Computed values

WC gives Ta₅W₃ (P4/mmm) an electronic DOS in a window of about ±0.4 eV centered on the Fermi energy of 0.901 states/eV per atom.
LC-ωPBE gives alpha-plumbous oxide (P4/nmm) a calculated widest DOS gap near the Fermi level EF of 6.120 eV and a calculated electronic gap between occupied and empty levels of 6.120 eV. Experimentally, it has a band gap of 1.96 eV (α, direct).
HSE gives In₃Se₂S₂ (001) (C2/m) (film thickness 13.3 Å) a work function Φ of 4.57 eV.
r²SCAN gives a germanium substitutional on aluminum (site 2 of 3) in MoAl₅ (P6₃22) (substituted fraction x = 1/30) a ΔE_sub of 0.65 eV.
DFT-LDA gives an indium substitutional on tin (4-fold site) in Ca₂Pt₄ZnSn₃ (C222) (substituted fraction x = 1/9) (remark: doubtful: it includes the strain energy of another functional's geometry) a ΔE_sub of 0.18 eV.
r2SCAN+rVV10 predicts that a neutral Te-on-Cd antisite (next to 4 S) in Cd3ZnS2Te2 (Pmm2) (32-atom cell, from the pure elements) has a formation enthalpy of 3.50 eV.
BEEF-vdW predicts that half-Heusler TiRhSb (110) (film thickness 6.4 Å) has a work function Φ of 4.38 eV.
GGA-PBEsol predicts that Pt₇Ag₂ (P3̄1m) has a unit cell dimension a of 4.792 Å and a unit-cell parameter c of 6.914 Å.
GGA-PBEsol gives ordered YTe₀.₅Se₀.₅ (112̄0) (P6₃/mmc) (film thickness 10.2 Å) a surface energy γ of 1.00 J m⁻².
HSE gives Zr₅Ru₄Ni (110) (P4/mmm) (film thickness 9.1 Å) a work function Φ of 4.20 eV.
B3LYP gives a neutral phosphorus-site vacancy in LaPSe (Pnma) (24 atoms/cell) a calculated widest DOS gap near the Fermi level EF of 0.831 eV, a calculated electronic gap between occupied and empty levels of 0.831 eV, a total magnetic moment per cell of 0.997 μ_B and a maximum site-projected spin moment of 0.118 μ_B.
DFT-LDA predicts that Cr3Ge (Pm-3n) has an electronic DOS in a window of about ±0.4 eV centered on the Fermi energy of 0.771 states/eV per atom.